| Formula | Symmetry | Functional | Result | lab value |
|---|---|---|---|---|
| P2 S3 | C2/m, No. 12 | PBE+D3(BJ) | formation energy from the elements -0.14 eV/atom | P2 S3 (phase not stated): formation enthalpy = -19.2 kcal/mol (relative to white phosphorus) |
| Al1 La2 O6 Ru1 | P4/mmm, No. 123 | CHGNet 0.3.0 (machine-learned potential) | stiffness matrix element C44 20.57 GPa; Hill-averaged Poisson ratio 0.403; v<sub>L</sub> (polycrystal) 5.886 km/s; isotropic aggregate V<sub>S</sub> 2.375 km/s; Debye temperature (elastic) 350.6 K | - |